Pb3STeSe in Cmcm, orthorhombic / HSE (remark: doubtful: the cell and its end members may not have kept one structure) / formation energy referenced to the I4/mmm phases of Pb3SSe2 and Pb3STe2: 15.07 meV/atom
Pb6S2TeSe3 in Amm2, orthorhombic / PET-MAD-S 1.6 (machine-learned potential) (remark: doubtful: the cell and its end members may not have kept one structure) / formation energy referenced to the I4/mmm phases of Pb3SSe2 and Pb3STe2: 13.27 meV/atom